Q: What does LAK on r2SCAN geometries give for a Ga atom (neighbours O at 1.82, 1.84, 1.86 and 2.20 Å; nearest metal Ga at 2.89 Å; 2.19 Å from the defect) at an O vacancy (charge +1; the missing O was bonded to 3 Ga; nearest metals Ga at 1.9 Å, Ga at 2.2 Å, Ga at 2.2 Å, Ga at 3.3 Å and In at 3.3 Å) in amorphous In-Ga-O with In:Ga = 1:1 (remark: a learned potential made the glass; it may ionize in a larger cell; this form is never the stable one in HSE06)?
A: The net s spin on the atom (in its PAW sphere) is 0.009 electrons, the net p spin on the atom (in its PAW sphere) is 0.009 electrons and the net d spin on the atom (in its PAW sphere) is 0.003 electrons.

Task: estimate the r2SCAN + T-matrix and Boltzmann transport result for N on O's site in monoclinic ZrO2 (space group P21/c) (threefold O site, charge -1, no free-carrier scattering, 1e20 defects/cm³, averaged over directions) (remark: this method missed its lab check on dopants that give free carriers; the host's anharmonic force constants fit less well than usual).
Answer: lattice thermal conductivity at 300 K (with only the defect's mass change) 10.8 W/(m K)

Task: estimate the ωB97M-V//ωB97X-D3(BJ) result for the gas-phase dissociative electron attachment e⁻ + Ru(OMe)2 → Ru(OMe) + OCH3⁻ (remark: not checked against measurements).
Answer: thermochemical threshold energy at 0 K 1.84 eV

Q: What does r2SCAN with a full core hole give for an O atom (of a hydroxyl; neighbours Ga at 2.15 Å (which has 5 O), In at 2.16 Å (5 O); H at 0.967 Å; 0.97 Å from the defect) at interstitial H (charge +1; as a hydroxyl; nearest metals Ga at 2.6 Å, In at 2.6 Å, In at 2.6 Å, In at 3.0 Å and Zn at 3.2 Å) in amorphous indium gallium zinc oxide with an atomic ratio of In:Ga:Zn = 3:1:1 (remark: such values missed their lab check; a learned potential made the glass)?
A: The shift of the onset of the O K-edge absorption (relative to the same atom without the defect) is 1.34 eV and the shift of the centroid of the O K-edge absorption (relative to the same atom without the defect) is 0.65 eV.

Q: What does rev-vdW-DF2 give for HNEtMe adsorbed on bare TiN(100) (molecularly adsorbed at 0.86 per nm²) (remark: the same calculation in r2SCAN+rVV10 missed its lab check)?
A: The adsorption energy (negative if bound) is -1.04 eV.

Task: estimate the r2SCAN+rVV10//rev-vdW-DF2 result for the loss of one H atom from adsorbed CH$_{2}$NH to the Co/Si-terminated CoSi(100) surface, leaving CHNH* and H* (remark: the same calculation in rev-vdW-DF2 missed its lab check; the slab's lower magnetic state isn't used).
Answer: activation barrier from the adsorbed reactant 0.84 eV and energy of the transition state relative to the gas-phase reactant -1.41 eV

Q: What does r2SCAN meta-GGA give for Cr on Si's site in β-Si3N4 (space group P63/m) (in its lowest form at each charge) (remark: the supercell may bias an open shell's anisotropy; not checked against measurements)?
A: The slope of the formation energy with tensile biaxial strain in the (001) plane (charge 0) is -93 meV/%, the slope of the formation energy with tensile strain under uniaxial stress along [100] (charge 0, minimum over orientations) is -51 meV/% and the slope of the formation energy with tensile strain under uniaxial stress along [100] (charge 0, maximum over orientations) is -12 meV/%.

Task: estimate the rev-vdW-DF2 result for CH$_{3}$CHC surface species on an Al$_{3}$Ti(110) slab with aluminum termination (remark: this method missed its lab check).
Answer: formation energy (against CH4(g) and H2(g)) 2.85 eV